{"compound": "Cu16CdGa15Se16S15At", "space_group": "P1", "method": "r²SCANh", "mean atomic volume [A^3/atom]": 20.6}